| Crystal | System | Theory | Remark | Result |
|---|---|---|---|---|
| indium gallium oxide (amorphous, 1 In per 5 Ga) | O atom (bonded to 1 In and 2 Ga; to 1 In and 3 Ga without the defect; 3.62 Å from the defect) at interstitial H (charge -1; as a hydroxyl; nearest metals Ga at 2.2 Å, In at 2.6 Å, Ga at 2.8 Å, Ga at 2.8 Å and Ga at 3.1 Å) | r2SCAN | such values missed their lab check; a learned potential made the glass; metals trap two of the electrons, and in HSE06 such forms are almost never as stable as charge +1; includes a lasting rearrangement of the glass | ¹⁷O C_Q 5.61 MHz; asymmetry parameter η of the electric field gradient tensor 0.18 |
| Cl loss from SiH3Cl* to give SiH3* and Cl* on the Si-terminated (111) facet of NiSi2 already carrying 15.6 Ni adatoms per nm² | in-plane cell area 1.15 nm² | r2SCAN+rVV10//rev-vdW-DF2 | the same calculation in rev-vdW-DF2 missed its lab check on clean surfaces' barriers; it binds differently on the clean surface | E_TS(covered) − E_TS(clean), both relative to the gas phase -2.18 eV |
| H-covered AlN(0001) | reaction N2H4(g) + H* → N2H3* + H2(g) (exchange with a surface group; the molecule's H atom bonds to the surface group's H atom, and the rest of the molecule stays on the surface) at a surface Al atom, H on three top atoms in four, 1.00 nm² cell | r2SCAN+rVV10 | includes a rearrangement of the surface | zero-point energy correction to the adsorption energy before reaction 0.13 eV |
| beta-Si3N4 | Pd dopant on a Si site (PdSi), charge +1, spin 1/2, about Cs symmetry, nucleus: Si with 4 N at 1.72 to 1.73 Å, 3.15 Å from the atom with the most spin, mean of 2 alike | r2SCAN on HSE06 geometries | - | ∫(ρ↑ − ρ↓) dV over the atom's Voronoi cell 0.005 electrons |
| hydroxylated m-HfO2(-111) with 2.3 terminal OH, 2.3 bridging OH and 2.3 H2O per nm² | surface Hf atom (bonded to 7 O, and to F of the adsorbate; 2.4 Å below the adsorbate-free surface's top heavy atom) beside intact adsorbed MoF6, at a coverage of 0.76/nm² | r2SCAN ΔSCF on r2SCAN+rVV10 geometries | its lab check passed, but had no case like this; its calibration, in a metal, may not carry over; a bond of the surface opens; less sure for a transition metal in a compound | Hf 4f7/2 binding energy (referenced to the vacuum level of the adsorbate-free surface, calibrated to one measured line) 21.37 eV |
| low-cristobalite SiO2(101) (single-silanol coverage: 4.9 nm⁻²) | band of the antisymmetric Si-C stretch of CH3 bonded to Si (mixed with the rock of CH3 bonded to Si; one mode per cell) at the reacting site before the step O-SiMe3* + InMe3 → O-InMe2* + SiMe4 (earlier: SiMe3(NMe2) binds at O-H and loses NMe2 as HNMe2), in-plane cell area of 1.6 nm² | PBEsol | not checked against measurements; less sure, as it couples to atoms that were held; rough, from few k-points | infrared intensity per cell, sum of the two in-plane polarizations 5.9 km/mol |
| AlN in the flat-layer P6_3/mmc-type hexagonal structure (planarity imposed), with In on 12.5% and Y on 12.5% of cation sites | relaxed lattice parameters and positions (zero stress), one Al36In6Y6N48 SQS, no configurational averaging | HSE06 on r2SCAN+rVV10 geometries | not checked against measurements | energy relative to the wurtzite phase 252.6 meV per formula unit |
| hydroxylated α-Al2O3(0001) surface with 15.3 bridging OH groups per nm² | band of the scissor of CH2 bonded to C and Zn (one mode per cell) at the reacting site after the step O-SiMe3* + ZnEt2 → O-ZnEt* + SiMe3Et (earlier: SiMe3(NMe2) binds at O-H and loses NMe2 as HNMe2), in-plane cell area of 1.4 nm² | PBEsol | not checked against measurements; another conformer than in r2SCAN+rVV10; the product may have lower forms; rough, from few k-points | infrared intensity per cell, sum of the two in-plane polarizations 0.0 km/mol |
| monoclinic ZrO2(001) hydroxylated to 7.5 bridging OH/nm² | reaction O-H* + WF6 → O-WF5* + HF (first ligand exchange), in-plane supercell area of 1.07 nm² | HSE06-D3(BJ)//r2SCAN+rVV10 | not checked against measurements | pre-reaction adsorption energy (negative = energetically favorable) -1.54 eV; reaction energy from separated reactants to separated products -1.43 eV; reaction energy ΔE_r before product desorption, referenced to the separated reactants -2.07 eV; desorption energy of the gas-phase product 0.64 eV |
| (2×1) Si(100) dimer surface with OH–dimer–H units, OH consistently on the same side of the row | recoil ejection of H from the surface, H bonded to 1 surface Si atom and 0.64 Å lower than the highest atom, initial velocity along the outward normal, 1.18 nm² supercell, T = 0 K | r2SCAN molecular dynamics | this method missed its lab check on differences between elements' cohesive energies | E_th for recoil ejection 3.60 eV; recoil threshold energy normalised by the frozen-atom removal energy 1.03 |
| CH2OH on EtCp-precovered Ir(211) (1.6 EtCp/nm²) | in-plane cell area 1.82 nm² | RPBE//rev-vdW-DF2 | the same calculation in rev-vdW-DF2 missed its lab check on clean surfaces | energy of formation from CH4(g), H2O(g) and H2(g) 1.26 eV |
| rutile GeO2 (P42/mnm) with H on 3.12% of the O sites (2.2×10²¹ cm⁻³) | periodic array of neutral dopants, at the undoped r2SCAN lattice, no spin-orbit coupling | TASK on r2SCAN geometries | not checked against measurements; its carriers are neither clearly free nor bound | valence-band shift ΔE_v relative to the undoped crystal, aligned at the host cores -0.097 eV; VBM spectral weight 94 %; H share of the VB edge 0.0 %; conduction-band shift ΔE_c relative to the undoped crystal, aligned at the host cores 0.309 eV; remaining spectral weight at the bottom of the conduction band 93 %; atom-projected weight of H at the conduction band edge E_C 1.9 % |